DFT-r2SCAN run on Zr2CoSi [Pmc21, #26], (010)-oriented surface, film thickness 15.9 Å finished: density of states N(E) averaged over approximately EF ± 0.2 eV = 0.990 states/eV per atom
vdW-DF-cx run on InGa2N2As [Imm2, #44], (010)-oriented surface, film thickness 7.3 Å finished: density of states N(E) averaged over approximately EF ± 0.2 eV = 0.231 states/eV per atom